compound & symmetry & case & method & remark & CBM depth below vacuum [eV] \\
\hline
InGaAsSb & P3m1 & (11-20) surface, 6.6 Å film & DFT-PBE & - & 4.28 \\
cesium iodide & - & (001) thin film, thickness ~8 Å, Rb replacing the outermost Cs atoms & DFT-PBEsol & - & 1.82 \\
BiSbSeTe2 & - & two-dimensional crystal & DFT-PBE & doubtful & 4.57 \\
CdTeMoO6 & P-421m & sheet, 2 layers & DFT-PBE & - & 5.20 \\
Al4AsGaP4(11-20) slab & R3m & 7.8 Å thick film & SCAN & - & 4.23 \\
Ga3STe2 & - & two-dimensional crystal & PBE+D3 & - & 3.78 \\
AgBiO2(010) slab & C2/m & 8.8 Å thick film & DFT-PBEsol & - & 3.46 \\
3R-MoSe2 & R3m & sheet, 1 layer & PBE+D3(BJ) & - & 3.74 \\